Simulation summary

## surface decomposition of Al(CH₃)₂F* to Al(CH₃)₂* + F* on the Al termination of Al₃Ta(110)
r2SCAN+rVV10//rev-vdW-DF2 results
remark: the same calculation in rev-vdW-DF2 missed its lab check; the top lies below the separated reactants or products
activation barrier relative to the adsorbed reactant: 0.74 eV
TS energy vs. gas-phase reactant: -1.09 eV

## initially uncovered monoclinic-phase HfO₂ (1̄11) facet following adsorption of 0.8 HCl per square nanometre, reaction HCl(g) → HCl(surface, split or whole), 1.31 nm² surface cell
HSE06//r2SCAN+rVV10 results
remark: not checked against measurements
avg. reaction energy, zero to current coverage: -1.84 eV